First-principles data

At the LDA level, a 2D form of Se4TiZr (remark: without LO-TO splitting) shows a highest zone-center phonon of 290 cm-1.
According to r²SCAN, HfO8Sn3 in No. 65 (at p = 3 GPa) has a hole mass (harmonic mean over directions) of 0.980 m_e.
According to PBEsol, L11 CoPt (non-spin-polarized) has a density of states within about 0.4 eV of the Fermi level of 2.141 states/eV per atom and an energy relative to the ferromagnetic start of 326.4 meV per Co atom.
According to r²SCAN, HfNi12Ga3 in P4/mmm (+2% biaxial strain in the (001) plane) (remark: doubtful) has a volume of 11.6 Å³/atom.
According to AM05, N4NbTi2V in No. 47 (-3% isotropic strain within the (001) plane) has a density of states within about 0.2 eV of the Fermi level of 0.540 states/eV per atom.
At the LDA level, BrHgP in No. 8 (-1.5% isotropic strain within the (001) plane) shows a volume of 25.0 Å³/atom.
At the LDA level, Br2MoO2 in No. 9 (remark: doubtful) shows a hole mass (harmonic mean over directions) of 0.792 m_e.
According to MACE-MPA-0+D3(BJ) (machine-learned potential), O6Pb2SnTi in No. 38 has a formation energy of -2.06 eV/atom.